Calculated properties

When an added S atom (bonded to 1 Ga at 2.25 Å and 3 In at 2.55 to 2.77 Å; 1.6 Å into the amorphous InGaZnO4 from the interface) at an O vacancy with added S (charge 0; 1.6 Å into the amorphous InGaZnO4 from the interface) in a stack of amorphous Al2O3 on amorphous InGaZnO4 is calculated with HSE06 (remark: one small model of the interface), the ground-state IAO charge of S is -0.35 e.